Q: What does r²SCAN+rVV10 give for Ba4OSe2S [Imma]?
A: The gap slope with pressure is -50.0 meV/GPa, the calculated gap slope with log volume is 2.30 eV, the calculated least direct gap slope with log volume is 2.30 eV and the hydrostatic bulk modulus is 46.0 GPa.

Task: estimate the r2SCAN meta-GGA result for CaYCuSeS2 [Cmcm].
Answer: gap slope with pressure 6.2 meV/GPa, calculated gap slope with log volume -0.33 eV, calculated least direct gap slope with log volume -0.73 eV and hydrostatic bulk modulus 53.4 GPa